* PbF₂(111) on a Li₃P(0001) substrate: r²SCAN+rVV10 work of separation 1.05 J m-2, closest atomic contact across the interface 1.77 Å, potential step due to the interface dipole 0.847 eV
* Ti₂N(110) on a LaPb₃(111) substrate: r²SCAN+rVV10 work of separation 2.42 J m-2, closest atomic contact across the interface 2.89 Å, ΔΦ (Ti₂N relative to LaPb₃) -0.264 eV
* ZrIr₃(111) on a TiIr₃(111) substrate: r²SCAN+rVV10 work of separation 6.09 J m-2, closest atomic contact across the interface 2.70 Å, ΔΦ (ZrIr₃ relative to TiIr₃) -0.273 eV
* Ta₂AlC(0001) on a Nb₂AlC(0001) substrate: r²SCAN+rVV10 work of separation 6.56 J m-2, closest atomic contact across the interface 3.04 Å, ΔΦ (Ta₂AlC relative to Nb₂AlC) 0.285 eV